According to PET-OMat-S (machine-learned potential), IrNiSi (P$\bar{6}$2m, no. 189) has a B$_{0}$ of 238 GPa.
According to MACE-MPA-0 (machine-learned potential), CuInGe$_{2}$O$_{6}$ (R3, no. 146) has a B$_{0}$ of 134 GPa.